Simulation summary

Calculations on LiGeVTe<sub>3</sub> (space group P2<sub>1</sub>/m, no. 11) with r²SCAN+rVV10 yield a b-axis hole effective mass of 0.89 m₀, an effective hole mass along a direction tilted 2° from the normal to the a–b plane of 1.9 m₀ and a hole mass 2° off the a-axis of 3.5 m₀.

With r2SCAN meta-GGA, we obtain for RuP<sub>4</sub> (ruthenium phosphide) (space group C2/c, no. 15) an average Bader volume of Ru of 15.2 Å³ and an average Bader volume of P of 16.1 Å³.